Computed values

Ga₄Co₄Ba₃ (I4̄2m) by r2SCAN → total magnetic moment per atom 0.00 μB per atom